Simulation summary

DFT (r2SCAN) predicts that YPt<sub>2</sub>CuGa [#119] has a 400–700 nm absorption cross section per volume of a sphere in water in the small-particle limit of 21 μm²/μm³ and a 700–1350 nm absorption cross section per volume of a sphere in water in the small-particle limit of 5.0 μm²/μm³. DFT (r2SCAN) gives Ta<sub>2</sub>Rh<sub>5</sub>Ge [#55] a shortest Rh–Ge bond length of 2.52 angstrom and a shortest Ta–Rh bond length of 2.67 angstrom. r2SCAN+rVV10 predicts that EuCl2 [Pnma] has a second-order elastic constant C<sub>11</sub> of 67.3 GPa, a second-order elastic constant C<sub>12</sub> of 31.6 GPa, a second-order elastic constant C<sub>13</sub> of 28.1 GPa, a second-order elastic constant C<sub>22</sub> of 54.2 GPa, a second-order elastic constant C<sub>23</sub> of 32.8 GPa and a second-order elastic constant C<sub>33</sub> of 77.2 GPa. DFT (r2SCAN) gives Zr<sub>3</sub>Sn [#63] a ⟨ε<sub>2</sub>^inter⟩ (800–2500 nm) of 40. r2SCAN + SOC predicts that K<sub>2</sub>BaBe<sub>2</sub>F<sub>8</sub> [#166] has a magnitude of the valence-band spin splitting of 0.00 meV, a spin-splitting coefficient α<sub>VB</sub> of 0.00 eV Å, a spin splitting of the conduction band of 0.00 meV and a spin-splitting parameter α of the conduction band of 0.00 eV Å. DFT (r2SCAN) gives C1b MnAuSb a R at λ = 450 nm of 51 %, a R at λ = 550 nm of 63 %, a R at λ = 633 nm of 58 % and a R at λ = 650 nm of 58 %. r2SCAN+U+rVV10 predicts that TlCo<sub>2</sub>SbCl<sub>8</sub> [#12] has an effective mass of electrons of 11.00 m_0. r2SCAN+rVV10 gives C<sub>12</sub>H<sub>16</sub>O<sub>2</sub> [#2] a K/μ of 1.59, a longitudinal sound velocity v<sub>L</sub> of 3.99 km/s, a transverse wave speed c<sub>T</sub> of 2.33 km/s, a v<sub>m</sub> of 2.59 km/s, a θ<sub>D</sub> of 387 K and a minimum lattice thermal conductivity of 1.2 W/(m·K). DFT (r2SCAN) predicts that Zn<sub>4</sub>B<sub>6</sub>O<sub>13</sub> [#217] has an electron density-of-states effective mass of 0.64 m_0, an effective density of states in the conduction band at 300 K of 1.3e+19 cm^-3, a CB1–CB2 separation of 3.74 eV, a m<sub>h</sub> of 4.6 m_0, an effective hole mass for density of states calculations of 14 m_0 and a VB effective density of states at 300 K of 1.3e+21 cm^-3. DFT (r2SCAN) gives Mg<sub>4</sub>Pd<sub>5</sub>Au<sub>4</sub> [#87] a DOS at the Fermi level of 0.33 per eV per atom. r2SCAN + SOC predicts that Cs<sub>3</sub>KPo<sub>2</sub> [#115] has a magnitude of the valence-band spin splitting of 3 meV, a spin-splitting coefficient α<sub>VB</sub> of 0.07 eV Å and a spin splitting of the conduction band of 0.00 meV. r2SCAN+rVV10 gives Cs<sub>2</sub>Ag<sub>2</sub>PaTe<sub>4</sub> [#21] an effective mass of electrons of 33.00 m_0.